Computed values

With DD-PBE0 on r2SCAN geometries, we obtain for an extra Ti atom in organosilicate glass (SiCOH) with one methyl group to each Si (Fermi level at mid-gap) (remark: not checked against measurements; the glass is a bond-switching model; a higher charge may be more stable; no lower charge was tried) a lowest-energy charge state of 2 e.

With HSE06 on r2SCAN geometries, we obtain for undissociated screw dislocation with interstitial Au at its core, in Si (silicon) (space group Fd-3m) (Burgers vector 1/2⟨110⟩, line along ⟨110⟩, core structure: glide set, reconstructed with a double period, one defect per 15.4 Å of line) (remark: not checked against measurements) a stable q (core site, E_F − E_V = E_g/2) of 1 e, an equilibrium charge state q in the bulk for E_F = E_VBM + E_g/2 of 1 e, a Fermi level above the bulk VBM at which the defect at the core changes between charge states +1 and -1 of 0.70 eV and an ε(+1/-1) − E_VBM in the bulk of 0.95 eV.

With r2SCAN+rVV10 on r2SCAN geometries, we obtain for interstitially incorporated Ir in amorphous CaMgSi2O6 (Fermi level at mid-gap) (remark: not checked against measurements; a learned potential made the glass) a lowest-energy charge state of 1 e.

With HSE06 on r2SCAN geometries, we obtain for C_As substitutional defect at a 90° Shockley partial with As core in AlAs (aluminum arsenide) (space group F-43m) (Burgers vector 1/6⟨112⟩, line along ⟨110⟩, glide plane (111), core structure: glide set, with the double-period reconstruction, one defect per 16.1 Å of line) (remark: not checked against measurements) a stable q (core site, E_F − E_V = E_g/2) of -1 e and an equilibrium charge state q in the bulk for E_F = E_VBM + E_g/2 of -1 e.

With HSE06 on r2SCAN geometries, we obtain for Ta interstitial in hydrogenated amorphous silicon carbonitride (a-SiCN:H, 39 at.% H) (Fermi level at mid-gap) (remark: not checked against measurements; the glass is a bond-switching model; no lower charge was tried) a lowest-energy charge state of 1 e.

Calculations on a single Ge impurity in organosilicate low-k glass (SiCOH) with one methyl group for each three Si (Fermi level at mid-gap) with r2SCAN+rVV10 on r2SCAN geometries (remark: not checked against measurements; the glass is a bond-switching model; a higher charge may be more stable; no lower charge was tried) yield a lowest-energy charge state of 0.00 e.

Calculations on Be on Al's site at the Sb core of the 30° Shockley partial in AlSb (space group F-43m) (Burgers vector 1/6⟨112⟩, line along ⟨110⟩, glide plane (111), core structure: glide set, with its core atoms paired along the line, one defect per 17.5 Å of line) with HSE06 on r2SCAN geometries (remark: not checked against measurements) yield a stable q (core site, E_F − E_V = E_g/2) of -1 e and an equilibrium charge state q in the bulk for E_F = E_VBM + E_g/2 of -1 e.

With HSE06 on r2SCAN geometries, we obtain for N_Si substitutional defect at a 30° Shockley partial with Si core in SiC (silicon carbide) (space group F-43m) (Burgers vector 1/6⟨112⟩, line along ⟨110⟩, glide plane (111), core structure: glide set, with its core atoms paired along the line, one defect per 12.3 Å of line) (remark: not checked against measurements) a stable q (core site, E_F − E_V = E_g/2) of 1 e, an equilibrium charge state q in the bulk for E_F = E_VBM + E_g/2 of 1 e, a Fermi level above the bulk VBM at which the defect at the core changes between charge states +1 and 0 of 1.47 eV, a Fermi level above the bulk VBM at which the defect at the core changes between charge states 0 and -1 of 1.95 eV, an ε(+1/0) − E_VBM in the bulk of 1.86 eV and an ε(0/-1) − E_VBM in the bulk of 2.19 eV.

With HSE06 on r2SCAN geometries, we obtain for Be_Ga substitutional defect at a 30° Shockley partial with Ga core in GaSb (gallium antimonide) (space group F-43m) (Burgers vector 1/6⟨112⟩, line along ⟨110⟩, glide plane (111), core structure: glide set, with its core atoms paired along the line, one defect per 17.3 Å of line) (remark: not checked against measurements; an electronic state is unsure) a stable q (core site, E_F − E_V = E_g/2) of -1 e and an equilibrium charge state q in the bulk for E_F = E_VBM + E_g/2 of -1 e.

With r2SCAN+rVV10 on r2SCAN geometries, we obtain for Au interstitial in hydrogenated amorphous silicon carbonitride (a-SiCN:H, 39 at.% H) (Fermi level at mid-gap) (remark: not checked against measurements; the glass is a bond-switching model; no lower charge was tried) a lowest-energy charge state of -1 e.

With HSE06 on r2SCAN geometries, we obtain for Ga vacancy at the P-type core of the pure-edge Lomer dislocation in GaP (gallium phosphide) (space group F-43m) (Burgers vector 1/2⟨110⟩, line along ⟨110⟩, glide plane (001), core structure: 5/7 ring, one defect per 15.4 Å of line) (remark: not checked against measurements; the crystal between the cell's cores is strongly sheared) a stable q (core site, E_F − E_V = E_g/2) of -1 e, an equilibrium charge state q in the bulk for E_F = E_VBM + E_g/2 of -2 e, an ε(+3/+1) − E_VBM in the bulk of 0.37 eV, an ε(+1/-2) − E_VBM in the bulk of 1.01 eV and an ε(-2/-3) − E_VBM in the bulk of 1.12 eV.

With DFT-r2SCAN, we obtain for an extra In atom in amorphous TiO2 (Fermi level at mid-gap) (remark: not checked against measurements; a learned potential made the glass) a lowest-energy charge state of 3 e.

Calculations on interstitially incorporated Rh in amorphous Al3O3N (Fermi level at mid-gap) with PBEsol on r2SCAN geometries (remark: not checked against measurements; a learned potential made the glass) yield a lowest-energy charge state of 1 e.

Calculations on an extra Ir atom in hydrogenated amorphous silicon carbide (SiC:H) with 42% H (Fermi level at mid-gap) with PBEsol on r2SCAN geometries (remark: not checked against measurements; the glass is a bond-switching model; no lower charge was tried) yield a lowest-energy charge state of -1 e.

Calculations on an extra Ir atom in hydrogenated amorphous carbon (a-C:H) with 36% H (Fermi level at mid-gap) with HSE06 on r2SCAN geometries (remark: not checked against measurements; the glass is a bond-switching model; charge or spin leaves the guest in some cells) yield a lowest-energy charge state of 0.00 e.

With HSE06 on r2SCAN geometries, we obtain for Si on P's site at the In core of the 30° Shockley partial in InP (space group F-43m) (Burgers vector 1/6⟨112⟩, line along ⟨110⟩, glide plane (111), core structure: glide set, with its core atoms paired along the line, one defect per 16.7 Å of line) (remark: not checked against measurements) a thermodynamically stable defect charge state at the core, E_F at 65% of the band gap above the VBM of 1 e, a most stable charge state in the bulk with the Fermi level 65% of the way up the gap of -1 e and an ε(0/-1) − E_VBM in the bulk of 0.14 eV.